First-principles data

Compound; Space group; System; Functional; Remark; Result
Sn2SSe; No. 26; two-dimensional structure, number of layers: 1; DFT (LDA); -; electron affinity χ 3.61 eV
SrLa2O4; Cmcm; Ba substituting for La, 12.5% Ba; PBEsol+D3; doubtful: the cells may differ in a second way, such as a distortion that only some of them made, so their differences needn't come from the stated change; maximum spin magnetic moment on a single atom 0.193 Bohr magnetons
CaAg4P2; P42/mnm; neutral Ag vacancy, 28-atom cell, from the pure elements; SCAN; doubtful: it includes the strain energy of another functional's geometry; energy of formation 0.40 eV
Bi4SO3Te2; C222; -; DFT (r2SCAN); doubtful: the cell and its end members may not have kept one structure; energy of mixing ΔE_mix (reference states: Bi2O2Te and Bi2S2Te, both in space group I4/mmm) 93.79 meV atom⁻¹
Y3RuAl3Sn2; No. 189; -; DFT-PBEsol; -; enthalpy of formation -0.72 eV atom⁻¹
K3H2GeNO3; No. 2; V(N)⁰, 40-atom simulation cell, with respect to the elemental phases; DFT (LDA); doubtful: it includes the strain energy of another functional's geometry; energy of formation 3.60 eV
ZrSnS2Se2; Cc; neutral Se vacancy (next to 2 Sn and 1 Zr), 24-atom cell, from the pure elements; rev-vdW-DF2; doubtful: it includes the strain energy of another functional's geometry; energy of formation 0.93 eV
BaSr2O; No. 227; O(i)⁰, 32-atom simulation cell, with respect to the elemental phases; r2SCAN+rVV10; doubtful: the cells may be in different spin or electronic states, so their differences needn't come from the stated change; energy of formation -6.43 eV
Ba2AlTe4; No. 11; V(Te)⁰ (site 2 of 3), 28-atom simulation cell, with respect to the elemental phases; MACE-MPA-0 (machine-learned potential); doubtful: the cells may differ in a second way, such as a distortion that only some of them made, so their differences needn't come from the stated change; energy of formation 2.08 eV
Pb4SnSSe4; I4/m; (100) surface, 19.1 Å film; PET-OMat-S (machine-learned potential); -; surface energy per unit area 0.21 J/m²
Ti5Si3; I4/mcm; neutral C interstitial, 32-atom cell, Si-rich; hybrid DFT (HSE06); doubtful: it includes the strain energy of another functional's geometry; energy of formation 0.03 eV
Al4AsSb3; P3m1; (11-20) surface, 10.6 Å film; HSEsol; -; computed direct band gap 1.874 eV
ZrPS(100); No. 129; thickness t = 7.1 Å; MACE-MPA-0 (machine-learned potential); -; surface energy per unit area 0.90 J/m²
Ag4CdHgBr8; Amm2; -; LAK; doubtful: it includes the strain energy of another functional's geometry; energy of mixing ΔE_mix (reference states: Ag2HgBr4 and Ag2CdBr4, both in space group I-42m) 0.020 meV atom⁻¹
Pd4Bi3; No. 139; -; DFT-PBEsol; -; compression modulus 119 GPa
Ti8Ta(110); No. 139; thickness t = 18.4 Å; DFT-PBEsol; -; density of electronic states g(E) within roughly 0.2 eV on either side of the Fermi level 1.777 states/eV per atom
WC-type niobium(III) nitride; No. 187; Ge(Nb), on 1 of 18 sublattice sites; BEEF-vdW; -; density of electronic states g(E) within roughly 0.4 eV on either side of the Fermi level 0.252 states/eV per atom
CaPd2GaGe; No. 129; -; optB88-vdW; -; density of electronic states g(E) within roughly 0.4 eV on either side of the Fermi level 0.528 states/eV per atom
HfTiCu; -; (110) thin film, ≈11-Å-thick layer; optPBE-vdW; -; work function φ 4.16 eV
Sr2Pd5P2; No. 123; V(P)⁰, supercell of 36 atoms; DFT (r2SCAN); -; "mean radial displacement of the defect's first coordination shell (positive outward) 0.134 angstrom; maximum displacement of a host atom from its unrelaxed position 0.931 angstrom"
Y5InAl2; No. 69; In(Al)⁰, supercell of 32 atoms; HSE12s; -; density of electronic states g(E) within roughly 0.4 eV on either side of the Fermi level 0.732 states/eV per atom
Ga5PAs3Sb(010); No. 44; thickness t = 6.1 Å; HSE03; -; computed direct band gap 0.918 eV
Pd2BiO4; No. 2; In(Bi), on 1 of 4 sublattice sites; r2SCAN+SOC; -; density of electronic states g(E) within roughly 0.4 eV on either side of the Fermi level 0.200 states/eV per atom
CaZn2Al2; No. 129; Sn(Zn) (5-fold site), x_Sn = 25%; SCAN; -; density of electronic states g(E) within roughly 0.4 eV on either side of the Fermi level 0.280 states/eV per atom
barite (barium sulphate); -; (100) slab, thickness t = 4.4 Å; HSE12+SOC; doubtful: it includes the strain energy of another functional's geometry; surface energy per unit area 0.37 J/m²
Fe2Ge(110); No. 139; thickness t = 10.8 Å; DFT-PBEsol; -; surface energy per unit area 1.16 J/m²
Hg3ZnS2Se2; No. 25; P(S) (next to 4 Hg), on 1 of 8 sublattice sites; DFT (r2SCAN); -; computed energy separation between the highest filled and lowest empty states 0.000 eV
Mg3HfAu4(110); No. 123; thickness t = 9.1 Å; r2SCAN+SOC; -; computed band gap 0.00 eV
PdNb2S2Se4; No. 12; S(Se)⁰ (next to 2 Nb and 1 Pd), supercell of 27 atoms; r2SCAN+rVV10; -; density of electronic states g(E) within roughly 0.4 eV on either side of the Fermi level 0.172 states/eV per atom
Hf2Ge; No. 189; Ti(Hf) (11-fold site), on 1 of 18 sublattice sites; r2SCAN+SOC; -; density of electronic states g(E) within roughly 0.4 eV on either side of the Fermi level 0.478 states/eV per atom
HfNb2Si2; -; (100) film, about 10 Å thick (on the ordered crystal's own axes), with Ti for the outermost Nb; DFT-PBEsol; -; "avg. NN distance r_NN 2.542 angstrom; out-of-plane distance between the outermost atoms 8.760 angstrom; distance from a substituted site to the nearest host atom in the film 2.536 angstrom"
BaLaAuTe3; No. 63; La(Au)⁰, supercell of 36 atoms; r2SCAN+D3(BJ)-ATM; doubtful: the moment doesn't fit the electron count, so bands are partly filled on this k-mesh; "total spin magnetic moment of the cell 1.5 Bohr magnetons; maximum spin magnetic moment on a single atom 0.384 Bohr magnetons"